Computed values

LiCSO₃F₃ (LiOTf) (space group P2₁/c, monoclinic) by r2SCAN+rVV10 => average Bader volume of Li 3.1 Å3, average Bader volume of C 3.2 Å3, average Bader volume of S 4.8 Å3, average Bader volume of O 18.6 Å3, average Bader volume of F 15.2 Å3
Sr₄IrSn₈ (space group Pmm2, orthorhombic) by r2SCAN => average Bader volume of Sr 21.3 Å3, average Bader volume of Ir 27.8 Å3, average Bader volume of Sn 34.6 Å3
Zr₂Fe₃Ru (space group P6₃/mmc, hexagonal) by r2SCAN => average Bader volume of Zr 14.3 Å3, average Bader volume of Fe 14.5 Å3, average Bader volume of Ru 20.2 Å3
Sc6FeS2 (space group P-62m) by r2SCAN => average Bader volume of Sc 13.7 Å3, average Bader volume of Fe 33.4 Å3, average Bader volume of S 26.2 Å3
CdHfTeO₆ (space group P3̄1c, trigonal) by r2SCAN => average Bader volume of Cd 15.0 Å3, average Bader volume of Hf 10.2 Å3, average Bader volume of Te 8.5 Å3, average Bader volume of O 14.0 Å3
Mg₄Sn₃ (space group Immm, orthorhombic) by r2SCAN => average Bader volume of Mg 8.5 Å3, average Bader volume of Sn 43.0 Å3
ThSi2-type yttrium disilicide (space group I4₁/amd, tetragonal) by r2SCAN => average Bader volume of Y 15.6 Å3, average Bader volume of Si 20.9 Å3
Gd₂Au₂Sn (space group P4/mbm, tetragonal) by r2SCAN => average Bader volume of Gd 17.8 Å3, average Bader volume of Au 27.1 Å3, average Bader volume of Sn 30.2 Å3
YPtAu2 (space group I4/mmm) by r2SCAN => average Bader volume of Y 13.1 Å3, average Bader volume of Pt 21.4 Å3, average Bader volume of Au 20.3 Å3
C₂₈H₂₀N₂O₄ (space group P1̄, triclinic) by r2SCAN+rVV10 => average Bader volume of C 10.3 Å3, average Bader volume of H 6.5 Å3, average Bader volume of O 16.4 Å3, average Bader volume of N 15.1 Å3
Al₂C (space group P6₃/mmc, hexagonal) by r2SCAN => average Bader volume of Al 7.5 Å3, average Bader volume of C 19.8 Å3
CoNi5Ir2 (space group Pbam) by r2SCAN => average Bader volume of Co 9.8 Å3, average Bader volume of Ni 10.2 Å3, average Bader volume of Ir 16.3 Å3
C₁₂H₃₆GaI₃O₆S₆ (space group R3̄, rhombohedral) by r2SCAN+rVV10 => average Bader volume of Ga 6.9 Å3, average Bader volume of H 6.2 Å3, average Bader volume of C 11.2 Å3, average Bader volume of O 15.2 Å3, average Bader volume of S 16.8 Å3, average Bader volume of I 55.2 Å3
WPd₃ (space group Pmmn, orthorhombic) by r2SCAN => average Bader volume of W 14.0 Å3, average Bader volume of Pd 15.1 Å3
magnesite (MgCO3) (space group R-3c) by r2SCAN => average Bader volume of Mg 4.8 Å3, average Bader volume of C 2.8 Å3, average Bader volume of O 13.0 Å3
Cr23C6-type Ni₂₃B₆ by r2SCAN => average Bader volume of Ni 10.2 Å3, average Bader volume of B 7.0 Å3
NaFeS₂ (space group C2/m, monoclinic) by r2SCAN+rVV10 => average Bader volume of Na 10.2 Å3, average Bader volume of Fe 11.4 Å3, average Bader volume of S 33.0 Å3
C₂₁H₁₅NO₈ (space group P1, triclinic) by r2SCAN+rVV10 => average Bader volume of C 9.4 Å3, average Bader volume of H 4.7 Å3, average Bader volume of O 16.9 Å3, average Bader volume of N 13.9 Å3
Na₂AgNbSe₄ (space group I4̄2m, tetragonal) by r2SCAN => average Bader volume of Na 10.5 Å3, average Bader volume of Ag 21.5 Å3, average Bader volume of Nb 15.0 Å3, average Bader volume of Se 34.5 Å3
Na3NpO4(O2) (space group P21/c) by r2SCAN => average Bader volume of Na 8.8 Å3, average Bader volume of Np 13.6 Å3, average Bader volume of O 16.1 Å3
La₃Mg₃IrPt₂ (space group P6̄2m, hexagonal) by r2SCAN => average Bader volume of La 23.1 Å3, average Bader volume of Mg 7.9 Å3, average Bader volume of Ir 44.5 Å3, average Bader volume of Pt 36.1 Å3
ZrO₂ (zirconium oxide) (space group Pbca, orthorhombic) by r2SCAN => average Bader volume of Zr 10.3 Å3, average Bader volume of O 14.9 Å3
La₆ZnGa (space group I4/mmm, tetragonal) by r2SCAN => average Bader volume of La 33.4 Å3, average Bader volume of Zn 28.7 Å3, average Bader volume of Ga 31.8 Å3
Cs₂KMg₂Br₇ (space group I4/mmm, tetragonal) by r2SCAN+rVV10 => average Bader volume of Cs 38.4 Å3, average Bader volume of K 23.6 Å3, average Bader volume of Mg 5.9 Å3, average Bader volume of Br 39.2 Å3